Calculated properties

HISS gives a Zr6C2N(1 0 0) slab (P42/mnm) (t_film = 10.8 Å) a theoretical band gap of 0.00 eV.
HISS+SOC gives the (100) surface of Zn5SSe2Te2 (I-4m2) (4.1 Å film) a theoretical band gap of 2.97 eV.
GGA-PBEsol gives an intermetallic BaPd2Al(0 1 0) slab (Pmmn) (t_film = 10.4 Å) a theoretical band gap of 0.00 eV.
HSE predicts that an intermetallic Hf4RhPd(1 0 0) slab (Cmmm) (t_film = 9.2 Å) has a theoretical band gap of 0.00 eV.
HSE12s predicts that the (1 0 0) facet of GaI2 (gallium(II) iodide) (C2) (t_film = 8.2 Å) has a theoretical band gap of 3.49 eV.
HISS+SOC gives Li2BaGeO4 (I-42m) a theoretical band gap of 6.55 eV.
HSE gives an intermetallic Y4Pd2Ag(10-11) slab (R-3m) (t_film = 8.4 Å) a theoretical band gap of 0.00 eV.
vdW-DF predicts that the (100) surface of Ir3Zn (I4/mmm) (3.8 Å film) has a theoretical band gap of 0.00 eV.
HSE predicts that the (010) surface of GeSi3C3Sn (Amm2) (10.3 Å film) has a theoretical band gap of 0.00 eV.
HISS predicts that ordered YbNi2As1.5P0.5 (Amm2) has a theoretical band gap of 0.00 eV.
r²SCAN gives a (001)-oriented film of CuBa2P2O8 (thickness ≈ 13 Å, S substituted for the outermost O) a theoretical band gap of 0.26 eV.
GGA-PBEsol gives the (0 1 0) facet of dysprosium tungsten boride (DyWB4) (Pbam) (t_film = 11.6 Å) a theoretical band gap of 0.00 eV.